Calculated properties

Formula  Symmetry  System  Method  Remark  Result
Re5S6Se4  Cm  -  MGGAC  -  D(E) averaged from about 0.4 eV below to about 0.4 eV above EF 0.327 states/eV per atom
SrYAu2Zn2  No. 12  -  r2SCAN meta-GGA  -  D(E) averaged from about 0.4 eV below to about 0.4 eV above EF 0.608 states/eV per atom
Y3Au3Ag3AlGa2  No. 44  -  DFT (PBEsol)  -  D(E) averaged from about 0.4 eV below to about 0.4 eV above EF 0.375 states/eV per atom; maximum phonon frequency at Γ (simulation cell) 226.6 1/cm
Mo2SSe3  No. 12  on the lattice of Zr2SSe3  rVV10  -  D(E) averaged from about 0.4 eV below to about 0.4 eV above EF 0.709 states/eV per atom; spin polarisation in the vicinity of the Fermi level 43.80 %; maximum local spin moment 1.695 Bohr magnetons
AlB2-type YB2  -  -  PBEsol+SOC  -  D(E) averaged from about 0.4 eV below to about 0.4 eV above EF 0.347 states/eV per atom
IrCrO4  No. 65  -  DFT (PBEsol)  -  D(E) averaged from about 0.4 eV below to about 0.4 eV above EF 0.355 states/eV per atom; spin polarisation in the vicinity of the Fermi level 28.41 %; maximum phonon frequency at Γ (simulation cell) 731.8 1/cm; maximum local spin moment 1.763 Bohr magnetons
ScZrRuCo  P4mm  -  HISS  -  D(E) averaged from about 0.4 eV below to about 0.4 eV above EF 0.262 states/eV per atom
Zr3Ti6CN2  No. 12  -  r2SCAN+D3(BJ)-ATM+SOC  -  D(E) averaged from about 0.4 eV below to about 0.4 eV above EF 0.649 states/eV per atom
MnPt4  No. 87  -  r2SCAN meta-GGA  -  D(E) averaged from about 0.4 eV below to about 0.4 eV above EF 0.876 states/eV per atom; spin polarisation in the vicinity of the Fermi level 0.40 %; maximum phonon frequency at Γ (simulation cell) 201.5 1/cm; maximum local spin moment 4.192 Bohr magnetons
ScZrRu2  No. 139  -  r2SCAN meta-GGA  -  D(E) averaged from about 0.4 eV below to about 0.4 eV above EF 0.465 states/eV per atom
Mg2Y3In  No. 164  -  r2SCAN+D3(BJ)-ATM  -  D(E) averaged from about 0.4 eV below to about 0.4 eV above EF 0.768 states/eV per atom
W2Ru2GeSi7  No. 99  -  r2SCAN+D3(BJ)-ATM  -  D(E) averaged from about 0.4 eV below to about 0.4 eV above EF 0.358 states/eV per atom; spin polarisation in the vicinity of the Fermi level -16.80 %; maximum local spin moment 0.159 Bohr magnetons
Pd2InF8  No. 12  +1% uniaxial strain along [010]  HSE06 hybrid DFT  -  D(E) averaged from about 0.4 eV below to about 0.4 eV above EF 0.107 states/eV per atom; total energy per atom referenced to zero strain 0.590 meV atom⁻¹; longitudinal stress in uniaxial tension (+) or compression (−) 1.331 GPa
ZrTi3Te8  R-3m  -  r2SCAN+rVV10  doubtful  D(E) averaged from about 0.4 eV below to about 0.4 eV above EF 0.386 states/eV per atom
Zn3Pt6CoNi2  No. 12  -  PBEsol+SOC  -  D(E) averaged from about 0.4 eV below to about 0.4 eV above EF 0.866 states/eV per atom; maximum local spin moment 1.807 Bohr magnetons; maximum absolute m_orb over all atomic sites 0.120 Bohr magnetons
Ti4Nb3MoN4  No. 107  -  HSEsol  -  D(E) averaged from about 0.4 eV below to about 0.4 eV above EF 0.361 states/eV per atom
LaTa2Ru3  P4/mmm  -  HSE06 hybrid DFT  -  D(E) averaged from about 0.4 eV below to about 0.4 eV above EF 0.449 states/eV per atom; maximum phonon frequency at Γ (simulation cell) 248.8 1/cm
Ta3Ir6Cu2Au  No. 71  -  optB88-vdW  -  D(E) averaged from about 0.4 eV below to about 0.4 eV above EF 0.567 states/eV per atom
Y6Hg2AlIn3  I4mm  -  AM05  -  D(E) averaged from about 0.4 eV below to about 0.4 eV above EF 0.697 states/eV per atom
Ba4Pt2ZnCuSb4  No. 44  -  DFT (PBEsol)  -  D(E) averaged from about 0.4 eV below to about 0.4 eV above EF 0.272 states/eV per atom
HfW2N3  No. 155  -  OFR2  -  D(E) averaged from about 0.4 eV below to about 0.4 eV above EF 0.357 states/eV per atom
NiGe  No. 221  -  r2SCAN-L  -  D(E) averaged from about 0.4 eV below to about 0.4 eV above EF 0.518 states/eV per atom
Sc4HfTiIn6  No. 139  +2.25% biaxial strain in the (001) plane, other dimensions held  r2SCAN meta-GGA  doubtful: two programs disagree under PBEsol  D(E) averaged from about 0.4 eV below to about 0.4 eV above EF 0.598 states/eV per atom
MgCuAl  No. 74  -  HSE06 hybrid DFT  -  D(E) averaged from about 0.4 eV below to about 0.4 eV above EF 0.218 states/eV per atom
Ti6MoAlC4  No. 187  -  HSE06 hybrid DFT  -  D(E) averaged from about 0.4 eV below to about 0.4 eV above EF 0.361 states/eV per atom
TiVTa2O8  No. 44  -  DFT (PBEsol)  -  D(E) averaged from about 0.4 eV below to about 0.4 eV above EF 0.394 states/eV per atom; spin polarisation in the vicinity of the Fermi level 69.10 %; Voigt–Reuss–Hill shear modulus 101.6 GPa; isotropic Young's modulus in the Voigt–Reuss–Hill (VRH) scheme 265.2 GPa; maximum phonon frequency at Γ (simulation cell) 774.7 1/cm; maximum local spin moment 1.706 Bohr magnetons
PdTe5  No. 2  -  DFT (PBEsol)  -  D(E) averaged from about 0.4 eV below to about 0.4 eV above EF 0.494 states/eV per atom; maximum phonon frequency at Γ (simulation cell) 166.6 1/cm
Y2ScPt6Pd3  No. 12  +1.5% biaxial strain in the (010) plane  DFT (PBEsol)  -  D(E) averaged from about 0.4 eV below to about 0.4 eV above EF 0.691 states/eV per atom; total energy per atom referenced to zero strain 7.454 meV atom⁻¹; mean biaxial stress (tension positive) 4.773 GPa
TaNbWMn  Imm2  -  DFT-LDA  -  D(E) averaged from about 0.4 eV below to about 0.4 eV above EF 0.646 states/eV per atom
SrPdMnSiGe  No. 5  -  optB86b-vdW  -  D(E) averaged from about 0.4 eV below to about 0.4 eV above EF 0.628 states/eV per atom; spin polarisation in the vicinity of the Fermi level 0.97 %; maximum local spin moment 2.891 Bohr magnetons
CrHfAs2  No. 164  +2% biaxial strain in the (0001) plane  WC  -  D(E) averaged from about 0.4 eV below to about 0.4 eV above EF 0.513 states/eV per atom; maximum local spin moment 2.746 Bohr magnetons
Lu3HfPd4  No. 8  -  HSE06 hybrid DFT  -  D(E) averaged from about 0.4 eV below to about 0.4 eV above EF 0.454 states/eV per atom; alloy formation enthalpy from the Cmcm parent compounds LuPd and HfPd 17.00 meV atom⁻¹